According to HSE06 on r2SCAN geometries, a Zn atom (bonded to 5 O; to 6 O without the defect; 3.98 Å from the defect) at interstitial H (charge -1; as H on metal; nearest metals Zn at 1.7 Å, In at 1.9 Å, Zn at 2.6 Å, Ga at 2.8 Å and Ga at 3.0 Å) in amorphous InGaZnO4 (cooled at 270 K/ps) (remark: such values missed their lab check; a learned potential made the glass; usually not the lowest form at this charge) has a zinc-67 quadrupolar coupling C_Q of -19.4 MHz.